Crystal & Space group & Method & Cell volume per atom [Å3/atom] \\
\hline
Ru$_{2}$Ni & Cmcm & r2SCAN & 12.5 \\
Y2MnNiAl4 & Amm2 & r2SCAN & 18.5 \\
Mn$_{3}$Ti$_{3}$Ge$_{2}$Si & P$\bar{6}$2m & r2SCAN & 14.8 \\
Na$_{3}$GaH$_{2}$P$_{2}$O$_{9}$ & C2/m & r2SCAN & 11.3 \\
Ag$_{4}$Sr$_{3}$Ba & Pm & r2SCAN & 32.7 \\
Ga$_{4}$IrNiCo$_{2}$ & R$\bar{3}$m & r2SCAN & 12.6 \\
TiInPbI$_{6}$ & P1 & r²SCAN+U+rVV10 & 39.7 \\
MoCr2Pt9 & P4/mmm & r2SCAN & 15.0 \\
Th$_{2}$NaP$_{3}$ & Immm & r²SCAN+rVV10 & 25.8 \\
Cu2ZrSeS2 & C2/m & r2SCAN & 19.3 \\
U2PH2Se & P-3m1 & r2SCAN & 16.8 \\
Ga$_{4}$Ni$_{2}$Zr$_{3}$ & C2/m & r2SCAN & 16.6 \\